First-principles data

Q: What does r2SCAN+rVV10 give for LaNiSi (P4/nmm)?
A: The mean atomic volume is 19.8 Å³ per atom.

Q: What does B3LYP-D3(BJ) energies with OrbMol vibrations in transition-state theory give for SiH2(N1CCCCC1)2 at T = 100 °C?
A: The log₁₀ of the selectivity S for oxide is 9.44.

Task: estimate the DFT-r2SCAN result for the (0001) surface of Pd3Sb2Se2 (P-3m1).
Answer: surface energy γ 0.15 J/m2

Q: What does DFT-r2SCAN give for Ti3Pt11H2 (C222)?
A: The net magnetization is 0.00 μ_B/atom.

Task: estimate the VASP (PBEsol, Makov-Payne) result for the Se defect in Al31Ga16B1N48 (−1% strain).
Answer: depth of the thermodynamic transition level ε(+/−) -0.0109 eV, defect correlation energy U 0.121 eV and energy for optical ionization 0.748 eV

Task: estimate the DFT-r2SCAN result for BaNa4O3 (C2/m).
Answer: net magnetization 0.00 μ_B/atom

Q: What does VASP (PBEsol with hybrid band edges) give for CdTe, doped with 10^18 cm⁻³ P, grown at 600 °C with anion share 0.2?
A: The log₁₀ of the free-hole density n_h in cm⁻³ is 17.27, the log10 of the compensating charge density in cm⁻³ is 17.86, the log10 of the solubility limit in cm⁻³ is 17.62 and the solute supersaturation Δμ is 0.105 eV.

Task: estimate the HSE06 (33% exact exchange in cubic BN) defect energies in mass action result for BAs doped to 10^19.2 cm⁻³ with beryllium, grown at 825 °C in 10^−3.5 bar of hydrogen with the anion chemical potential a fraction 1 of the way from the anion-poor to the anion-rich limit, and subsequently annealed at 575 °C (remark: an upper limit).
Answer: log10 of the compensating charge density in cm⁻³ 12

Task: estimate the the study of doping limits (r2SCAN, against HSE06's band edges) result for SrBe2N2 (I4/mcm).
Answer: p-type doping limit relative to the valence band maximum 0.39 eV and n-type Fermi-level pinning position below the conduction band edge -0.96 eV

Q: What does DFT-r2SCAN give for BiAl5Mn4 (P4/nmm)?
A: The formation energy per atom is -0.23 eV per atom.

Q: What does VASP (PBEsol, Makov-Payne) give for Ge in Al12Ga36N48 at +1.35% strain?
A: The depth of the thermodynamic transition level ε(+/−) is -0.997 eV and the energy for optical ionization is 0.448 eV.

Q: What does r2SCAN+rVV10 give for PbTiO3 (Fd-3m)?
A: The formation energy per atom is -2.39 eV per atom.
In experiments on PbTiO3 (macedonite, P4mm), the formation enthalpy is -1198.7 kJ/mol, or -2.4847 eV/atom (298.15 K).

Task: estimate the HSE (33% exact exchange) defect energies in mass action result for 350 °C-annealed GaSb with an AlSb content of 40% and beryllium doping of 10^19.91 cm⁻³ (growth conditions: 700 °C, anion share 1, 10^−3 bar hydrogen).
Answer: log₁₀ of the free-hole density n_h in cm⁻³ 19.89, log10 of the solubility limit in cm⁻³ 19.84 and solute supersaturation Δμ 0.0316 eV

Task: estimate the r2SCAN+rVV10 result for PbTh3Si4O16 (C222).
Answer: mean atomic volume 13.0 Å³ per atom

Task: estimate the VASP (HSE06 single points, Freysoldt) result for O (CN = 3) with Sn and La neighbors in a polar HfO2 host for Δμ(O) = −2 eV.
Answer: adiabatic detrapping energy of the first captured electron 0.842 eV, photoionization energy of the first trapped electron 2.11 eV, defect correlation energy U -0.446 eV and binding energy -0.00182 eV

Task: estimate the r2SCAN+rVV10 result for ZrYGe (I4/mmm).
Answer: net magnetization 0.22 μ_B/atom

Task: estimate the DFT-r2SCAN result for BiTl (Pm-3m).
Answer: net magnetization 0.00 μ_B/atom

Task: estimate the r2SCAN+rVV10 result for Y2GeI2 (P3m1).
Answer: computed minimum direct energy gap 0.75 eV

Q: What does the study of a defect (r2SCAN+rVV10, against HSE06's band edges) give for a H interstitial in Sn2Na2S3 (C2/c)?
A: The E_form (mid-gap Fermi level, growth conditions favoring the defect) is 1.47 eV.

Q: What does DFT-r2SCAN give for Al5Co2 (P6_3/mmc)?
A: The net magnetization is 0.00 μ_B/atom.

Task: estimate the r2SCAN+rVV10 result for BiU (Pm-3m).
Answer: density 13.25 g/cm³, decomposition energy ΔE_d (compound minus competing phases) 92 meV per atom, crystal binding energy relative to isolated atoms 4.53 eV per atom and DOS at the Fermi level 0.40 per eV per atom
As measured, BiU (tetragonal) has a density of 13.6 g/cm³.

Q: What does DFT-r2SCAN give for YGeBr (P4/nmm)?
A: The formation energy per atom is -1.32 eV per atom.

Q: What does HSE06, with the vacuum from r2SCAN+rVV10 give for the Pb2BO3Br(0001) surface (P321)?
A: The ionisation potential at the HSE06 level is 7.01 eV and the E_vac − E_C (HSE06) is 2.75 eV.

Q: What does DFT-r2SCAN give for CsCl-type MgPd (Pm-3m)?
A: The formation energy per atom is -0.72 eV per atom.